Calculated properties

hexagonal Mg7Ga intermetallic in No. 187, (0001)-oriented surface by the study of adsorption in HSE06+D4 (starting from r2SCAN's structures) → adsorption energy of chlorine from HSE06 with the D4 dispersion correction -2.03 eV
monoclinic mercury cadmium sulfide (Hg2CdS3) in No. 9 by G0W0 with spin-orbit coupling → theoretical band gap 0.80 eV
trigonal AsTe2Th2 in No. 164 by r2SCAN+rVV10 → specific surface energy of the easiest face in its most favourable termination 0.14 J m-2, work function Φ for the most stable facet and termination 5.11 eV
orthorhombic potassium calcium niobium oxide (KCaNb2O6) in No. 65 by r2SCAN+rVV10 → calculated density 4.77 g/cc, ΔE vs. competing phases 16 meV atom⁻¹, atomization energy per atom 6.36 eV atom⁻¹, N(EF) 0.18 per eV per atom
monoclinic Ge3SiTi4 in No. 11, O_i by PBEsol → single-atom oxygen binding energy in the host 1.83 eV, lattice volume expansion due to a single oxygen interstitial 9.2 Å^3, M_tot(host cell + one O atom) − M_tot(host cell) 0.00 μB
CaRuO4 in Pbcn, neutral O vacancy by r2SCAN → M_tot(with vacancy) − M_tot(pristine) 2 μB
tetragonal praseodymium palladium silicide (PrPd2Si2) in No. 139, (103)-oriented surface by r2SCAN → work function Φ 3.88 eV
trigonal F72MoSe11 in No. 147 by HSE06 → theoretical band gap 6.01 eV